{"compound": "α-quartz SiO₂(101̄0) with 7.6 × 10¹⁴ vicinal silanols cm⁻²", "system": "etch step (*O)3Si(OH) + HF(g) + NH3(g) → (*O)3SiF + H2O(g) + NH3(g) (HF replacing OH, with NH3 as the proton's relay), 1.31 nm² cell", "method": "HSE06-D3(BJ)//r²SCAN+rVV10 with a CCSD(T) cluster correction", "remark": "r2SCAN+rVV10 missed its lab check on barriers; a higher saddle may lie on the way; a proton is already shared or passed in the adsorbed state; the saddle covers only a later part of the step", "activation barrier (from the adsorbed state) [eV]": 1.23, "overall barrier (largest rise from any state to a later one, desorption included) [eV]": 1.56}